formula	symmetry	case	method	remark	result	expt.
GaAl3N3P	Cm	-1.5% biaxial strain in the (010) plane	DFT (r2SCAN)	-	calculated direct gap E_g,dir 0.571 eV	-
monoclinic NaHS	P21/m	-	hybrid DFT (HSE06)	-	calculated direct gap E_g,dir 4.345 eV	-
rhombohedral AuIrS2	R-3m	-	DFT (LDA)	-	calculated direct gap E_g,dir 1.286 eV	-
hexagonal BaSe	P63/mmc	-	DFT-PBEsol	-	calculated direct gap E_g,dir 1.877 eV	BaSe (NaCl structure, Fm-3m): smallest direct gap 3.66 eV (2 K, at X)
tetragonal Cs2RbTlCl4	I4/mmm	uniaxially strained by +1% along [001]	DFT-PBEsol	-	calculated direct gap E_g,dir 3.869 eV	-
cubic Cs2SCl6	Fm-3m	-	DFT (LDA)	-	calculated direct gap E_g,dir 2.301 eV	-
GaAl2NP2	P3m1	+1% biaxial strain in the (0001) plane	hybrid DFT (HSE06)	doubtful: the cell may not be fully relaxed	calculated direct gap E_g,dir 0.903 eV	-
orthorhombic GeS2	Fdd2	uniaxially strained by -1.6% along [010]	HSE12s	-	calculated direct gap E_g,dir 3.686 eV; energy difference ΔE with respect to the unstrained lattice 1.305 meV atom⁻¹; σ (uniaxial, tension positive) -0.909 GPa	-
rhombohedral Sb2Se2Te	R-3m	[11-20], [0001] shear strain component = +3%	HSE06+D3	-	calculated direct gap E_g,dir 0.861 eV; energy difference ΔE with respect to the unstrained lattice 0.854 meV atom⁻¹; shear stress 0.387 GPa	-
monoclinic SbP5	Cm	-	r2SCAN0	-	calculated direct gap E_g,dir 1.557 eV	-
tetragonal Rb3AuBr2	I4/mmm	-	DFT-PBEsol	-	calculated direct gap E_g,dir 2.908 eV	-
LiYSe2	I41/amd	-	LAK	-	calculated direct gap E_g,dir 2.244 eV	-
orthorhombic ordered In0.5Al0.5P0.5Sb0.5	Pmm2	under 6 GPa	hybrid DFT (HSE06)	-	calculated direct gap E_g,dir 1.043 eV	-
triclinic ordered Si0.5Ge0.5O2	P1	-	DD-PBE0+SOC	-	calculated direct gap E_g,dir 8.825 eV	-
rhombohedral Sr2AgAs	R-3m	-	hybrid DFT (HSE06)	-	calculated direct gap E_g,dir 1.154 eV	-
SiF4	I-43m	-	HSE06+D3	-	calculated direct gap E_g,dir 10.86 eV	-
orthorhombic HfSiC2	Pmc21	under biaxial strain of -3.6% in the (001) plane	hybrid DFT (HSE06)	-	calculated direct gap E_g,dir 1.054 eV; energy difference ΔE with respect to the unstrained lattice 33.53 meV atom⁻¹; average of the two in-plane principal stresses (tension taken as positive) -11.13 GPa	-
trigonal AlGeO3	P-31m	under 10 GPa	BLYP	-	calculated direct gap E_g,dir 4.063 eV	-
monoclinic ordered Ba2SeBr0.5Cl1.5	Cm	cell parameters taken from Sr4Se2BrCl3	PBEsol+D3(BJ)	-	calculated direct gap E_g,dir 2.803 eV	-
trigonal Ga4AlBP6	P3m1	-	hybrid DFT (HSE06)	-	calculated direct gap E_g,dir 1.504 eV	-
tetragonal LuScV2O8	I-4m2	-	M06-SX	-	calculated direct gap E_g,dir 5.050 eV	-
trigonal AlGeP	P3m1	-	HISS+SOC	-	calculated direct gap E_g,dir 2.016 eV	-
SnSi2Ge2	Cm	-	DFT (r2SCAN)	-	calculated direct gap E_g,dir 0.721 eV	-
antiperovskite Ca3SnO	Pm-3m	+0.75% biaxial strain in the (111) plane	hybrid DFT (HSE06)	-	calculated direct gap E_g,dir 0.407 eV; energy difference ΔE with respect to the unstrained lattice 1.153 meV atom⁻¹; average of the two in-plane principal stresses (tension taken as positive) 1.076 GPa	-
CdZn2Se2Te	Cmc21	-	hybrid DFT (HSE06)	-	calculated direct gap E_g,dir 2.000 eV	-
orthorhombic Hg2ZnSeTe2	Imm2	under 6 GPa	hybrid DFT (HSE06)	-	calculated direct gap E_g,dir 0.651 eV	-
orthorhombic WO3	Pbcn	under 6 GPa	M08-SO	-	calculated direct gap E_g,dir 6.011 eV	WO3 (P21/c) at ambient pressure: smallest direct gap 3.5 eV (direct optical gap, photoelectrochemical)
Mo3WSSe7	Pm	-	HISS	-	calculated direct gap E_g,dir 1.593 eV	-
orthorhombic BaAu2P4	Fddd	under biaxial strain of +2% in the (010) plane	DFT (r2SCAN)	-	calculated direct gap E_g,dir 0.865 eV	-
tetragonal Ba2ScO3F	P4/nmm	uniaxially strained by -0.8% along [001]	hybrid DFT (HSE06)	-	calculated direct gap E_g,dir 5.282 eV; energy difference ΔE with respect to the unstrained lattice 0.334 meV atom⁻¹; σ (uniaxial, tension positive) -0.803 GPa	-
weberite-type La3TaO7	-	uniaxially strained by -2% along [010]	hybrid DFT (HSE06)	-	calculated direct gap E_g,dir 5.035 eV	unstrained La3TaO7 (orthorhombic weberite, Cmcm): band gap 4.6 eV
triclinic H2SeCl	P1	under 4 GPa	HSE06+D3(BJ)	-	calculated direct gap E_g,dir 3.666 eV	-